When the reaction of Si(OSiH3)2(OH)–OH (model compound for SiO2) with HF and the H3O⁺ ion that cleaves the Si–O linkage in water (3 further explicit waters, etchant at 1 mol/L, its parts already together, associative path) is calculated with ωB97M-V/SMD//B3LYP-D4 (remark: this method missed its lab check), the Gibbs energy at 25 °C of the fifth transition state, in which the silicon–oxygen bond breaks, measured from the separate reactants is 29.1 kJ/mol and the product-complex free energy at 25 °C, referenced to the free reactants is -0.7 kJ/mol.